Simulation summary

IrSr2H4 (space group I4/mmm, tetragonal)
functional: r²SCAN
r2SCAN square-wire resistivity ρ (w = 8 nm, T = 300 K): 52.6 μΩ·cm

Cd2PbO4 (space group Pbam, orthorhombic)
functional: r²SCAN
κ_L (avg., isotopically pure, 300 K, r2SCAN-BTE): 4.89 W/(m·K)
proportion of heat-carrying phonon scattering due to four-phonon interactions in an r2SCAN BTE calculation at 300 K: 6 %

HgTi2Zr (space group P42/mmc, tetragonal)
functional: PBEsol
net magnetization: 0.00 μB per atom

LiMgIr (space group P63/mmc), wavelength: 633, thickness: 10
functional: PBEsol
smallest principal value of ħω_p: 4.65 eV
ratio of the second-largest to the largest principal plasma energy: 0.70
optical reflectivity at a wavelength of 633 nm: 64 %
Q_LSP (−ε′/ε″) at 633 nm: 0.21
L*: 85
color coordinate a*: -6

Pt2LuTe6 (space group P-3m1, trigonal)
functional: rev-vdW-DF2
net magnetization: 0.00 μB per atom

Sn2PdYb (space group Cmcm, orthorhombic)
functional: r²SCAN
r2SCAN square-wire resistivity ρ (w = 8 nm, T = 300 K): 33.4 μΩ·cm

Hf5Te4 (space group I4/m, tetragonal)
functional: r2SCAN, from the optical spectrum
Drude plasma frequency: 2.70 eV

NbNaN2 (space group P2/c, monoclinic)
functional: r²SCAN
net magnetization: 0.00 μB per atom

BeIr2YSi (space group I4mm, tetragonal)
functional: PBEsol
E_f: -0.91 eV atom⁻¹

Ni2Po2Cl (space group I4/mmm)
functional: r²SCAN
remark: the magnetic order is undecided
site magnetic moment (max.): 0.36 Bohr magnetons
saturation magnetic polarisation J_s: 0.00 T
spin polarization ratio at the Fermi energy (absolute value): 0.0 %
FM stabilisation energy against the most favourable competing order: -2 meV per magnetic atom

VAg2KS4 (space group I-42m, tetragonal)
functional: HSE06 with spin-orbit coupling
calculated energy gap: 0.63 eV

TlKCl4 (space group I41/a, tetragonal)
functional: r2SCAN+rVV10
frequency of the highest optical mode at q = 0 neglecting LO–TO splitting: 285 cm-1
phonon frequency ω of the strongest Raman-active mode with 120 < ω < 400 cm⁻¹: 279 cm-1
Raman scattering efficiency of the strongest peak in the 120–400 cm⁻¹ range: 806.2 10⁻⁹ per cm and steradian
Raman efficiency summed over all non-longitudinal modes between 120 and 400 cm⁻¹: 1064.7 10⁻⁹ per cm and steradian
fraction of the full spectrum's integrated Raman intensity due to the strongest line from 120 to 400 cm⁻¹: 51 %